Computed values

PBE0-D4//rev-vdW-DF2 predicts that the sublimation 1/2 Ga2(C7H17N2)2H4(s) → GaC7H19N2(g) (C7H17N2 has SMILES CN(C)CC(C)(C)C[NH-]) (molecular crystal, space group P21/c, Z = 2 in the primitive cell) (remark: the same calculation in rev-vdW-DF2 missed its lab check on differences between like compounds) has an energy of sublimation in the static-lattice approximation of 119.0 kJ/mol and a heat of sublimation at 298 K (approximated as static energy − 2RT) of 114.1 kJ/mol. Experiment gives TiSi2 (Fddd) a work function of 3.95 eV. optB88-vdW//rev-vdW-DF2 predicts that the TiSi$_{2}$(113) surface [Fddd, #70] (outer planes as cut: Si/Si/Si/Ti at depths of 0.0/0.2/0.8/1.0 Å, axes: 4.8 × 8.3 × 8.5 Å) (remark: not checked against measurements) has a work function of 4.86 eV. RPBE//rev-vdW-DF2 predicts that the reaction Ru(C6H6)(chd)* → Ru(C6H6)* + chd* on Ru(0001) precovered with 5.0 O per nm² (1.59 nm² cell, chd: 1,3-cyclohexadiene) (remark: the path may rise further; only an estimate, as no saddle converged; the reactant is unbound in this method, so this means little) has an E$_{a}$ from the adsorbed reactant of 1.39 eV. transition-state theory on r2SCAN+rVV10 gives the reaction [C2H5S]* + HfCp(NMe2)3 → NMe2* + [C2H5S]Hf(C5H5)(NMe2)2 (HfCp(NMe2)3 = (cyclopentadienyl)tris(dimethylamido)hafnium) at a full inhibitor layer of diethyl sulfide (bound by Et2S → C2H5S* + C2H5*; 2.7 per nm²) on bare tungsten(110) (1.48 nm² supercell, gas pressure 10 Pa) (remark: not checked against measurements; from a constrained structure, not a true saddle; the final products' energy is unknown; with estimated vibrations) a log10 of the net rate per site in s⁻¹ at 150 °C, ignoring competing reactions of -28.3, a log10 of the net rate per site in s⁻¹ at 250 °C, ignoring competing reactions of -24.2 and a log10 of the net rate per site in s⁻¹ at 350 °C, ignoring competing reactions of -21.5.